Calculated properties

Task: estimate the GGA-PBEsol result for cesium telluride (Cs2Te) (space group P6_3/mmc).
Answer: energy of formation -1.00 eV per atom
Experiment gives Cs2Te (Pnma) a formation enthalpy of -361.42 kJ/mol (solution calorimetry).

Task: estimate the GGA-PBEsol result for Pd3As2Se2 (space group C2/m).
Answer: energy of formation -0.26 eV per atom

Q: What does LAK give for ordered Mg0.375Zn0.625Se (space group Pm) (remark: doubtful: it includes the strain energy of another functional's geometry)?
A: The energy of formation is -1.09 eV per atom.

Q: What does PET-MAD-S 1.6 (machine-learned potential) give for TiZrN2 (space group P-6m2)?
A: The energy of formation is -1.88 eV per atom.

Task: estimate the GGA-PBEsol result for ZrTi2N3 (zirconium titanium nitride) (space group Immm).
Answer: energy of formation -1.91 eV per atom

Q: What does r2SCAN+rVV10 give for ordered MoS1.5Se0.5 (space group Pmc2_1) (remark: doubtful: it includes the strain energy of another functional's geometry)?
A: The energy of formation is -0.97 eV per atom.

Task: estimate the rev-vdW-DF2 result for MoPt2Se6 (molybdenum platinum selenide) (space group P-3m1).
Answer: energy of formation -0.34 eV per atom

Q: What does GGA-PBEsol give for Ti2HfMoC4 (titanium hafnium molybdenum carbide) (space group P2/m) (remark: doubtful: it includes the strain energy of another functional's geometry)?
A: The energy of formation is -0.70 eV per atom.